compound & space group & method & remark & magnetic moment [μB/atom] \\
\hline
B$_7$C$_2$N$_7$ & Cm & r²SCAN & - & 0.00 \\
lutetium(III) sulfide & R$\bar{3}$m & rev-vdW-DF2 & - & 0.00 \\
AlCuGe$_2$P$_4$ & Pc & r²SCAN & - & 0.00 \\
CaN$_7$ & Fmmm & r²SCAN & the magnetic order is undecided & 0.06 \\
Ti$_{31}$RhMg$_8$N$_{40}$ & P4/m & r²SCAN & - & 0.00 \\
Ir$_4$LaCsGe$_4$ & P4/nmm & GGA-PBEsol & - & 0.00 \\
TiAl$_2$Ac$_2$BaO$_9$ & Cmmm & r²SCAN & - & 0.00 \\
VAl$_{23}$Te$_{12}$S$_{24}$ & P1 & r²SCAN & the magnetic order is undecided & 0.03 \\
Pd9Au2Hg2InSb2 & P4mm & r²SCAN & - & 0.00 \\
MoTa$_8$TiCu$_8$Ag$_{22}$Te$_{40}$ & P$\bar{4}$ & r²SCAN & - & 0.00 \\
Ti$_2$HfBa$_3$N$_6$ & Cmce & r²SCAN & - & 0.00 \\
Sc$_3$As & Cmcm & r²SCAN & the magnetic order is undecided & 0.22 \\
Al$_3$TlRbCs$_3$S$_8$ & C2 & r²SCAN & - & 0.00 \\
Au$_4$Cu$_6$Pd$_2$Y & Immm & r²SCAN & - & 0.00 \\
AlRb$_3$O$_3$ & C2/m & r²SCAN & - & 0.00 \\
Zn2SeS & R3m & r²SCAN & - & 0.00 \\